First-principles data

DFT (r2SCAN) gives Co4Ga3Ge (P4/mmm) (+1% uniaxial strain along [110]) a lowest Γ-point phonon frequency excluding acoustic modes (imaginary reported as negative) of 63.04 cm^-1.